Computed values

Sr3Ta4O12 (Im-3)
functional: r2SCAN+rVV10
bulk modulus: 196 GPa

LaIn3 (#221)
functional: r2SCAN meta-GGA
bulk modulus: 55 GPa

LiCaIr4Ge4 (#123)
functional: r2SCAN meta-GGA
bulk modulus: 127 GPa

Ti6Pd7Al16 (#225)
functional: r2SCAN meta-GGA
bulk modulus: 136 GPa